Computed values

Compound & Space group & Case & Method & Remark & Surface energy [J/m^2] \\
\hline
tetragonal Mg-Ti-Rh compound MgTi$_{4}$Rh$_{5}$ & No. 123 & (110) surface, 8.8 Å film & optPBE-vdW & doubtful: it includes the strain energy of another functional's geometry & 1.66 \\
Ta2Mo & P-3m1 & (11-20) surface, 9.1 Å film & hybrid DFT (HSE06) & doubtful: it includes the strain energy of another functional's geometry & 2.75 \\